According to r2SCAN, TbRhGe (space group Pnma, #62) has an elastic constant (C11) of 203 GPa, an elastic constant (C12) of 73.2 GPa, an elastic constant (C13) of 91.6 GPa, an elastic constant (C22) of 212 GPa, an elastic constant (C23) of 116 GPa and an elastic constant (C33) of 171 GPa.
According to r2SCAN+rVV10, C$_{7}$H$_{8}$N$_{2}$O$_{3}$S (space group P$\bar{1}$, #2) has an elastic constant (C24) of -6.3 GPa, an elastic constant (C25) of 0.6 GPa, an elastic constant (C26) of -19.1 GPa, an elastic constant (C34) of -3.8 GPa, an elastic constant (C35) of -6.4 GPa and an elastic constant (C36) of -2.9 GPa.
At the r2SCAN+U level, CaVSi$_{2}$O$_{6}$ (space group C2/c, #15) shows an elastic constant (C44) of 64.7 GPa, an elastic constant (C55) of 48.1 GPa, an elastic constant (C66) of 85.2 GPa, an elastic constant (C15) of 21.4 GPa, an elastic constant (C25) of 9.2 GPa and an elastic constant (C35) of 33.7 GPa.
According to r2SCAN, SrRh$_{2}$Al$_{3}$ (space group Cmcm, #63) has an elastic constant (C11) of 123 GPa, an elastic constant (C12) of 88.1 GPa, an elastic constant (C13) of 41.6 GPa, an elastic constant (C22) of 155 GPa, an elastic constant (C23) of 75.6 GPa and an elastic constant (C33) of 244 GPa.
According to r2SCAN, Y$_{4}$Rh$_{7}$Ge$_{6}$ (space group Im$\bar{3}$m, #229) has an elastic constant (C11) of 238 GPa, an elastic constant (C12) of 96.6 GPa and an elastic constant (C44) of 93.4 GPa.
At the r2SCAN level, CaMg2Al (space group Cmcm) shows an elastic constant (C11) of 75.6 GPa, an elastic constant (C12) of 20.5 GPa, an elastic constant (C13) of 33.9 GPa, an elastic constant (C22) of 80.5 GPa, an elastic constant (C23) of 16.8 GPa and an elastic constant (C33) of 52.2 GPa.
According to r2SCAN, Ca$_{3}$Al$_{2}$TiO$_{8}$ (space group P2$_{1}$, #4) has an elastic constant (C46) of -1.9 GPa.
At the r2SCAN level, KGaH4 (space group Pnma) shows an elastic constant (C44) of 4.8 GPa, an elastic constant (C55) of 7.8 GPa and an elastic constant (C66) of 10.2 GPa.
According to r2SCAN+U, SrCaNi(PO$_{4}$)$_{2}$ (space group P$\bar{1}$, #2) has an elastic constant (C44) of 50.3 GPa, an elastic constant (C55) of 45.5 GPa, an elastic constant (C66) of 36.9 GPa, an elastic constant (C14) of 10.1 GPa, an elastic constant (C15) of 16.6 GPa and an elastic constant (C16) of 6.4 GPa.
At the r2SCAN level, La6AuZn5 (space group Immm) shows an elastic constant (C44) of 30.7 GPa, an elastic constant (C55) of 17.5 GPa and an elastic constant (C66) of 34.1 GPa.
According to r2SCAN+rVV10, Ag2MgAlSe4 (space group I-4) has an elastic constant (C16) of 0.8 GPa.
At the r2SCAN level, strontium thiocyanate (Sr(SCN)$_{2}$) (space group C2/c, #15) shows an elastic constant (C11) of 41.7 GPa, an elastic constant (C12) of 25.5 GPa, an elastic constant (C13) of 14.9 GPa, an elastic constant (C22) of 49.4 GPa, an elastic constant (C23) of 19.7 GPa and an elastic constant (C33) of 50.8 GPa.